First-principles data

crystal & case & method & remark & result \\
\hline
bare C54-TiSi2(001) & H2 adsorbed on a full inhibitor layer of ethanol (bound by EtOH → C2H5O* + H*; 5.1 per nm²), 1.57 nm² cell, gas at 10 Pa & transition-state theory on r2SCAN+rVV10 & this method missed its lab check on layers' densities and losses; the reference surface relaxed to a lower form; the slab has a lower form & log₁₀ of the equilibrium fractional surface coverage of the undissociated molecule at 250 °C, reactions excluded -6.3 \\
clean Cu(111) & reaction Ru(EtCp)(dmpd) → C14H19Ru* + H* (by C-H scission; Ru(EtCp)(dmpd) = (2,4-dimethylpentadienyl)(ethylcyclopentadienyl)ruthenium) at a full inhibitor layer of 3-hexyne (bound by hexyne → C6H9* + ½ H2; 2.7 per nm²), simulation cell cross-section 1.48 nm² & r2SCAN+rVV10 & not checked against measurements; an unconfirmed saddle; the inhibitors move aside, over an unknown barrier & E$_{TS}$ − E(separated reactants) 1.22 eV; activation barrier from the adsorbed state 1.87 eV; inhibitor-induced shift in transition-state energy (inhibited minus uninhibited surface, each at its best site) 1.30 eV \\
amorphous HfO$_{2}$ with 6.7×10¹⁴ OH/cm² & octylphosphonic acid adsorbed, simulation cell cross-section 2.39 nm² & ωB97M-V//r2SCAN+rVV10 & not checked against measurements; one patch of a glass that a learned potential made & adsorption energy of the intact molecule, negative when bound -2.33 eV \\
amorphous SiO$_{2}$ with 4.1×10¹⁴ OH/cm² & reaction Co(CO)3(NO) → Co(CO)2(NO)* + CO at a full inhibitor layer of (dimethylamino)trimethylsilane (bound by SiMe3(NMe2) + H* → SiC3H9* + C2H7N; 2.8 per nm²), less one molecule per cell,, cell footprint 1.45 nm², gas pressure set to 10 Pa & transition-state theory on r2SCAN+rVV10 & not checked against measurements; from a constrained structure, not a true saddle; one patch of a glass that a learned potential made; the slab has a lower form; with estimated vibrations & k$_{B}$ T² d ln k/dT for the reaction from the adsorbed state at 250 °C 1.70 eV; log₁₀ of the Arrhenius prefactor for the surface reaction starting from the adsorbed state, in s⁻¹, at 250 °C 13.6; log10(k/s⁻¹) from the adsorbed state at 250 °C -2.8; log k$_{b}$ (base 10, backward reaction, s⁻¹) at 250 °C 9.5; log10 of the reaction probability at 250 °C -14.8 \\
TiN(111) capped by 1 ML O in the next-layer N positions, with one in three O bearing H & reaction O-H* + Ru(acac)2(CO)2 → O-Ru(acac)(CO)2* + Hacac (Ru(acac)2(CO)2 = bis(acetylacetonato)dicarbonylruthenium), simulation cell cross-section 1.62 nm² & optB88-vdW//r2SCAN+rVV10 & not checked against measurements & energy of the separated products relative to the separated reactants -0.36 eV; annealed-surface reaction energy, separated reactants to separated products -0.62 eV \\
bare Ru(0001) & reaction AlH3(NMe3) → AlH2(NMe3)* + H* (AlH3(NMe3) = trihydrido(trimethylamine)aluminium) at a full inhibitor layer of butanethiol (bound by BuSH → C4H9S* + ½ H2; 5.7 per nm²), 1.57 nm² cell, gas at 10 Pa & transition-state theory on optB88-vdW//r2SCAN+rVV10 & not checked against measurements; from a constrained structure, not a true saddle; other bonds change too; the inhibitors move aside, over an unknown barrier; the top may be a constrained point on the way into the layer; with estimated vibrations & log10 of the net rate per site in s⁻¹ at 150 °C, ignoring competing reactions -26.0; log10 of the net rate per site in s⁻¹ at 250 °C, ignoring competing reactions -21.1; log10 of the net rate per site in s⁻¹ at 350 °C, ignoring competing reactions -17.7 \\
non-crystalline Si$_{3}$N$_{4}$ with 4.3 surface NH$_{2}$ and 4.3 surface NH per square nanometer & tricarbonyl(trimethylenemethane)ruthenium adsorbed on a full inhibitor layer of pivalic acid (bound by tBuCOOH + NH2* → C5H9O2* + NH3; 3.4 per nm²), simulation cell cross-section 1.16 nm² & r2SCAN+rVV10 & one patch of a glass that a learned potential made; the slab has a lower form & shortest distance from the molecule's O to an inhibitor's H 2.61 Å; precursor Ru height relative to the top of the undisturbed layer (highest heavy atom) 2.5 Å \\
clean Rh(111) & reaction Ru(EtCp)2 → C14H17Ru* + H* (by C-H scission; Ru(EtCp)2 = bis(ethylcyclopentadienyl)ruthenium) at a full inhibitor layer of aniline (bound by aniline → C6H6N* + ½ H2; 3.0 per nm²), cell footprint 0.99 nm², gas pressure set to 10 Pa & transition-state theory on r2SCAN+rVV10 & not checked against measurements; assumes that the H is carried off; crowded by its periodic images; r2SCAN+rVV10's magnetism here may be an artefact; with estimated vibrations & log10 of the net rate per site in s⁻¹ at 150 °C, ignoring competing reactions -8.9; log10 of the net rate per site in s⁻¹ at 250 °C, ignoring competing reactions -7.4; log10 of the net rate per site in s⁻¹ at 350 °C, ignoring competing reactions -6.4 \\
amorphous Al$_{2}$O$_{3}$ with a surface F density of 7.2 nm⁻² & reaction MoCl5 → MoCl4* + Cl*, simulation cell cross-section 1.11 nm² & r2SCAN+rVV10 & not checked against measurements; one patch of a glass that a learned potential made; the slab has a lower form & E(adsorbed products) − E(separated reactants) -1.21 eV \\
clean Mo(110) & reaction Mo(cht)(CO)3 → Mo(cht)(CO)2* + CO* (Mo(cht)(CO)3 = tricarbonyl(cycloheptatriene)molybdenum) at a full inhibitor layer of acetic acid (bound by AcOH → C2H3O* + O* + ½ H2; 3.9 per nm²), cell footprint 1.54 nm², gas pressure set to 10 Pa & transition-state theory on rev-vdW-DF2//r2SCAN+rVV10 & not checked against measurements; a spectator ligand has slipped on or left its metal; a structure isn't fully relaxed; from a constrained structure, not a true saddle; the product can fall back, so it assumes a further step that takes 1 s; the top may be a constrained point on the way into the layer; with estimated vibrations & log10 of the net rate per site in s⁻¹ at 150 °C, ignoring competing reactions -11.5; log10 of the net rate per site in s⁻¹ at 250 °C, ignoring competing reactions -12.4; log10 of the net rate per site in s⁻¹ at 350 °C, ignoring competing reactions -13.1 \\
(0001) surface of wurtzite CoO bearing 5.7 bridging OH groups per square nanometre, representing cobalt native oxide & reaction Mo(cht)(CO)3 → C10H7MoO3* + H* (by C-H scission, and then H2O leaves to the gas, taking the surface's OH with it; Mo(cht)(CO)3 = tricarbonyl(cycloheptatriene)molybdenum), cell footprint 1.40 nm², gas pressure set to 10 Pa & transition-state theory on HSE06-D3(BJ)//r2SCAN+rVV10 & not checked against measurements & −k$_{B}$ d ln k$_{des}$/d(1/T) of the gaseous product at 250 °C 0.81 eV; log10 k in s⁻¹ for the product desorption step at 250 °C 8.5 \\
Si$_{0.5}$Ge$_{0.5}$(100)-(2×1):H (1 H per dimer atom) & reaction Si-H* + GeCl4 → Si-Cl* + GeHCl3, cell footprint 1.22 nm², gas pressure set to 10 Pa & transition-state theory on optB88-vdW//r2SCAN+rVV10 & r2SCAN+rVV10 missed its lab check on sticking probabilities; one random arrangement of the alloy; with estimated vibrations & log10(k/s⁻¹) from the adsorbed state at 250 °C 1.5 \\